Computed values

Task: estimate the HSE06 result for Ag2PdF4(301) (space group I4/mmm) (2 F (out of AgF2) termination above Ag (out of AgF2) and Pd, from the bulk band edges).
Answer: electron affinity 4.72 eV